Simulation summary

When monoclinic V₆Ru₅Ir in No. 10 is calculated with r2SCAN, the ω_p is 2.50 eV, the root mean square (RMS) electron velocity on the Fermi surface is 2.67 ×10⁵ m/s, the ρ_0λ product is 23.7 ×10⁻¹⁶ Ω m², the ω_p,min is 1.73 eV, the maximum plasma frequency is 3.42 eV and the ρλ along the most favorable axis is 13.1 ×10⁻¹⁶ Ω m².
We ran r2SCAN on Sr3Cu2Al9 in Immm and found that its ω_p is 3.96 eV, its root mean square (RMS) electron velocity on the Fermi surface is 5.93 ×10⁵ m/s, its ρ_0λ product is 19.3 ×10⁻¹⁶ Ω m², its ω_p,min is 3.47 eV, its maximum plasma frequency is 4.29 eV and its ρλ along the most favorable axis is 16.5 ×10⁻¹⁶ Ω m².
When rhombohedral Zr₃Fe₈In in No. 160 is calculated with r2SCAN, the ω_p is 2.58 eV, the root mean square (RMS) electron velocity on the Fermi surface is 2.41 ×10⁵ m/s, the ρ_0λ product is 20.9 ×10⁻¹⁶ Ω m², the ω_p,min is 2.54 eV, the maximum plasma frequency is 2.60 eV and the ρλ along the most favorable axis is 20.3 ×10⁻¹⁶ Ω m².
We ran r2SCAN on monoclinic Ba₃Au₃Sn in No. 12 and found that its ω_p is 2.09 eV, its root mean square (RMS) electron velocity on the Fermi surface is 3.29 ×10⁵ m/s, its ρ_0λ product is 39.6 ×10⁻¹⁶ Ω m², its ω_p,min is 1.31 eV, its maximum plasma frequency is 2.78 eV and its ρλ along the most favorable axis is 22.9 ×10⁻¹⁶ Ω m².
We ran r2SCAN on tetragonal LaMg₂AuGa in No. 107 and found that its ω_p is 4.40 eV, its root mean square (RMS) electron velocity on the Fermi surface is 5.23 ×10⁵ m/s, its ρ_0λ product is 14.8 ×10⁻¹⁶ Ω m², its ω_p,min is 4.28 eV, its maximum plasma frequency is 4.62 eV and its ρλ along the most favorable axis is 14.3 ×10⁻¹⁶ Ω m².
When SrRhPdGe2 in I-4m2 is calculated with r2SCAN, the ω_p is 4.42 eV, the root mean square (RMS) electron velocity on the Fermi surface is 4.96 ×10⁵ m/s, the ρ_0λ product is 13.4 ×10⁻¹⁶ Ω m², the ω_p,min is 4.12 eV, the maximum plasma frequency is 4.55 eV and the ρλ along the most favorable axis is 11.5 ×10⁻¹⁶ Ω m².
We ran r2SCAN on orthorhombic ZrRhGa₄ in No. 63 and found that its ω_p is 3.98 eV, its root mean square (RMS) electron velocity on the Fermi surface is 5.45 ×10⁵ m/s, its ρ_0λ product is 18.2 ×10⁻¹⁶ Ω m², its ω_p,min is 2.76 eV, its maximum plasma frequency is 4.63 eV and its ρλ along the most favorable axis is 14.3 ×10⁻¹⁶ Ω m².
When tetragonal CuAl₄ in No. 87 is calculated with r2SCAN, the ω_p is 9.71 eV, the root mean square (RMS) electron velocity on the Fermi surface is 12.9 ×10⁵ m/s, the ρ_0λ product is 7.14 ×10⁻¹⁶ Ω m², the ω_p,min is 9.31 eV, the maximum plasma frequency is 10.45 eV and the ρλ along the most favorable axis is 6.22 ×10⁻¹⁶ Ω m².
When Ca8PdIn2 in C2/m is calculated with r2SCAN, the ω_p is 2.08 eV, the root mean square (RMS) electron velocity on the Fermi surface is 2.65 ×10⁵ m/s, the ρ_0λ product is 32.6 ×10⁻¹⁶ Ω m², the ω_p,min is 1.79 eV, the maximum plasma frequency is 2.29 eV and the ρλ along the most favorable axis is 27.5 ×10⁻¹⁶ Ω m².
We ran r2SCAN on EuPd2(SO4)4 in C2/m and found that its ω_p is 0.63 eV, its root mean square (RMS) electron velocity on the Fermi surface is 0.68 ×10⁵ m/s, its ρ_0λ product is 139 ×10⁻¹⁶ Ω m², its ω_p,min is 0.14 eV, its maximum plasma frequency is 1.07 eV and its ρλ along the most favorable axis is 58.6 ×10⁻¹⁶ Ω m².
When orthorhombic Sr₃Zn₆Sn₅ in No. 59 is calculated with r2SCAN, the ω_p is 3.57 eV, the root mean square (RMS) electron velocity on the Fermi surface is 5.91 ×10⁵ m/s, the ρ_0λ product is 25.2 ×10⁻¹⁶ Ω m², the ω_p,min is 1.93 eV, the maximum plasma frequency is 4.29 eV and the ρλ along the most favorable axis is 18.0 ×10⁻¹⁶ Ω m².
We ran r2SCAN on Ti3WAl in C2/m and found that its ω_p is 2.31 eV, its root mean square (RMS) electron velocity on the Fermi surface is 2.03 ×10⁵ m/s, its ρ_0λ product is 20.2 ×10⁻¹⁶ Ω m², its ω_p,min is 2.07 eV, its maximum plasma frequency is 2.44 eV and its ρλ along the most favorable axis is 18.0 ×10⁻¹⁶ Ω m².
When rhombohedral PtAu in No. 166 is calculated with r2SCAN, the ω_p is 6.31 eV, the root mean square (RMS) electron velocity on the Fermi surface is 5.53 ×10⁵ m/s, the ρ_0λ product is 7.81 ×10⁻¹⁶ Ω m², the ω_p,min is 5.38 eV, the maximum plasma frequency is 6.72 eV and the ρλ along the most favorable axis is 6.64 ×10⁻¹⁶ Ω m².
When monoclinic La₃Au₄Ge₄ in No. 12 is calculated with r2SCAN, the ω_p is 2.88 eV, the root mean square (RMS) electron velocity on the Fermi surface is 4.59 ×10⁵ m/s, the ρ_0λ product is 29.4 ×10⁻¹⁶ Ω m², the ω_p,min is 2.02 eV, the maximum plasma frequency is 3.25 eV and the ρλ along the most favorable axis is 22.6 ×10⁻¹⁶ Ω m².
When Y3AuZn in Cmcm is calculated with r2SCAN, the ω_p is 2.50 eV, the root mean square (RMS) electron velocity on the Fermi surface is 3.05 ×10⁵ m/s, the ρ_0λ product is 26.3 ×10⁻¹⁶ Ω m², the ω_p,min is 2.02 eV, the maximum plasma frequency is 2.74 eV and the ρλ along the most favorable axis is 22.7 ×10⁻¹⁶ Ω m².
When HfIrGe in P-62m is calculated with r2SCAN, the ω_p is 3.05 eV, the root mean square (RMS) electron velocity on the Fermi surface is 7.18 ×10⁵ m/s, the ρ_0λ product is 39.7 ×10⁻¹⁶ Ω m², the ω_p,min is 0.68 eV, the maximum plasma frequency is 5.19 eV and the ρλ along the most favorable axis is 13.8 ×10⁻¹⁶ Ω m².
When CuAg12Au3 in P4/mmm is calculated with r2SCAN, the ω_p is 7.90 eV, the root mean square (RMS) electron velocity on the Fermi surface is 12.6 ×10⁵ m/s, the ρ_0λ product is 10.3 ×10⁻¹⁶ Ω m², the ω_p,min is 7.89 eV, the maximum plasma frequency is 7.92 eV and the ρλ along the most favorable axis is 10.1 ×10⁻¹⁶ Ω m².
We ran r2SCAN on orthorhombic LaPdGe₂ in No. 71 and found that its ω_p is 3.39 eV, its root mean square (RMS) electron velocity on the Fermi surface is 5.01 ×10⁵ m/s, its ρ_0λ product is 23.0 ×10⁻¹⁶ Ω m², its ω_p,min is 2.42 eV, its maximum plasma frequency is 3.93 eV and its ρλ along the most favorable axis is 17.7 ×10⁻¹⁶ Ω m².
When monoclinic Ba₅Sr in No. 8 is calculated with r2SCAN, the ω_p is 1.36 eV, the root mean square (RMS) electron velocity on the Fermi surface is 3.69 ×10⁵ m/s, the ρ_0λ product is 102 ×10⁻¹⁶ Ω m², the ω_p,min is 1.04 eV, the maximum plasma frequency is 1.83 eV and the ρλ along the most favorable axis is 60.6 ×10⁻¹⁶ Ω m².
We ran r2SCAN on tetragonal Y₂Cu₂Au in No. 127 and found that its ω_p is 4.33 eV, its root mean square (RMS) electron velocity on the Fermi surface is 4.32 ×10⁵ m/s, its ρ_0λ product is 12.9 ×10⁻¹⁶ Ω m², its ω_p,min is 4.15 eV, its maximum plasma frequency is 4.69 eV and its ρλ along the most favorable axis is 10.3 ×10⁻¹⁶ Ω m².
When rhombohedral La₄Ga₃ in No. 166 is calculated with r2SCAN, the ω_p is 2.55 eV, the root mean square (RMS) electron velocity on the Fermi surface is 2.56 ×10⁵ m/s, the ρ_0λ product is 20.7 ×10⁻¹⁶ Ω m², the ω_p,min is 2.42 eV, the maximum plasma frequency is 2.62 eV and the ρλ along the most favorable axis is 20.1 ×10⁻¹⁶ Ω m².
When cubic MnCuZn₂ in No. 225 is calculated with r2SCAN, the ω_p is 7.41 eV, the root mean square (RMS) electron velocity on the Fermi surface is 9.11 ×10⁵ m/s, the ρ_0λ product is 9.33 ×10⁻¹⁶ Ω m² and the spin polarization P of the electric current is 62 %.
We ran r2SCAN on tetragonal Ni₇GaB₂ in No. 139 and found that its ω_p is 3.26 eV, its root mean square (RMS) electron velocity on the Fermi surface is 2.68 ×10⁵ m/s, its ρ_0λ product is 13.7 ×10⁻¹⁶ Ω m², its ω_p,min is 2.63 eV, its maximum plasma frequency is 3.54 eV and its ρλ along the most favorable axis is 11.9 ×10⁻¹⁶ Ω m².
We ran r2SCAN on Au4In3 in I4/mmm and found that its ω_p is 6.04 eV, its root mean square (RMS) electron velocity on the Fermi surface is 10.2 ×10⁵ m/s, its ρ_0λ product is 14.6 ×10⁻¹⁶ Ω m², its ω_p,min is 5.01 eV, its maximum plasma frequency is 6.49 eV and its ρλ along the most favorable axis is 12.9 ×10⁻¹⁶ Ω m².